When Ca at the Zr position neighboring Si at the Zr position (CaZr–SiZr) in m-zirconia (charge -1, spin 1/2, about C1 symmetry, nucleus: Zr with 7 O at 2.03 to 2.24 Å, 2.22 Å from the atom with the most spin) is calculated with PBEsol on HSE06 geometries (remark: this charge is never the stable one; the isotropic part lacks core polarization), the anisotropic component (A∥ − A_iso)/2 of the ⁹¹Zr hyperfine tensor is 0.30 MHz.

We ran r²SCAN on HSE06 geometries on Si on Hf's site next to W on Hf's site in HfZrO4 [Pc] (polar orthorhombic phase, Hf and Zr in alternate (001) planes, charge 0, spin 1, about C1 symmetry, nucleus: Zr with 7 O at 2.11 to 2.30 Å, 3.36 Å from the atom with the most spin) (remark: hardly checked against measurements for such a metal; the isotropic part lacks core polarization; in a test radical the isotropic part was over 25% off the all-electron value) and found that its anisotropic component (A∥ − A_iso)/2 of the ⁹¹Zr hyperfine tensor is -0.47 MHz.